SrSnP in P4/nmm, (100) surface, 10.8 Å film
functional: GGA-PBEsol
surface energy: 0.75 J/m²